{"compound": "Sc8Au6InSn", "space_group": "C2/m, monoclinic", "method": "r²SCAN", "heat of formation [eV per atom]": -0.80}
{"compound": "Zn4Sb2S", "space_group": "I4/mmm", "method": "HSE06", "remark": "doubtful: it includes the strain energy of another functional's geometry", "heat of formation [eV per atom]": 0.08}